Within r2SCAN + Landauer transport, the Ti-doped Σ9 (114)[1-10] symmetric tilt grain boundary in bcc Mo (solute in place of Mo, solute density per area 2.37 nm⁻²) (remark: this method missed its lab check on pure metals' clean boundaries; may not be converged) is found to have a specific resistance added to the clean boundary's of -0.022 fΩ m², a specific resistance of 0.869 fΩ m², a mean electron reflection probability of 51.6 % and a Landauer conductance per area of 0.5943 ×10¹⁵ S/m².

high-Σ asymmetric grain boundary in fcc Cu (Σ75, 52.2°, planes (3 -4 0)/(2 -11 10)) with interstitial O (MLIP stability rank 31/96 (rank 1 most stable), solute coverage 1.04 atoms/nm²) was studied in PBEsol + Landauer transport (remark: the same calculation in r2SCAN missed its lab check on pure metals' clean boundaries), where its specific resistance added to the clean boundary's equals 0.104 fΩ m², its specific resistance equals 0.299 fΩ m², its mean electron reflection probability equals 25.9 % and its Landauer conductance per area equals 0.8665 ×10¹⁵ S/m².

interstitial C at the asymmetric 70° grain boundary (10 -6 -4 1)/(8 -6 -2 -9) in hcp Ru (site ranked 29 of 94 from the most stable by a learned potential, 0.99 solute atoms per nm²) was studied in LAK + Landauer transport (remark: the same calculation in r2SCAN missed its lab check on pure metals' clean boundaries), where its specific resistance added to the clean boundary's equals 0.098 fΩ m², its specific resistance equals 0.863 fΩ m², its mean electron reflection probability (incident from the (10 -6 -4 1) grain) equals 55.0 %, its mean electron reflection probability (incident from the (8 -6 -2 -9) grain) equals 60.4 % and its Landauer conductance per area equals 0.6684 ×10¹⁵ S/m².